Calculated properties

We ran hybrid DFT (HSE06) on orthorhombic V₂WMoSi₄ [#25] (remark: doubtful: it relaxed to a cell whose proportions differ from the given one's by over 8%) and found that its formation energy is -0.25 eV per atom.

When orthorhombic Nb₃Mo₃RuCu [#25] is calculated with PET-OMat-S (machine-learned potential), the formation energy is 0.03 eV per atom.

We ran r²SCAN+D3(BJ) on SnGeSSe3 [P3m1] and found that its formation energy is -0.33 eV per atom.

We ran DFT-PBEsol on LiSr2NS [P4/mmm] and found that its formation energy is -1.17 eV per atom.

We ran DFT-PBEsol on cubic InGe [#227] and found that its formation energy is 0.21 eV per atom.

When tetragonal HfZrN₂ [#123] is calculated with DFT (LDA), the formation energy is -2.19 eV per atom.

When NaO4Cl (Cmcm) is measured, the formation enthalpy is -383.3 kJ/mol (298 K). When tetragonal NaO₄Cl [#121] is calculated with DFT-PBEsol, the formation energy is -0.68 eV per atom.

We ran PET-MAD-S 1.6 (machine-learned potential) on trigonal NaBiF₆ [#149] and found that its formation energy is -2.35 eV per atom.

When triclinic KCdSbI₅Br [#1] is calculated with hybrid DFT (HSE06), the formation energy is -0.87 eV per atom.

We ran SevenNet-l3i5 (machine-learned potential) on hexagonal HfCuSn [#187] and found that its formation energy is -0.24 eV per atom.

We ran DFT (r2SCAN) on tetragonal SrMg₂Ag₄ [#139] and found that its formation energy is -0.23 eV per atom.

When cubic Fr₂KLuI₆ [#225] is calculated with PET-MAD-S 1.6 (machine-learned potential), the formation energy is -1.82 eV per atom.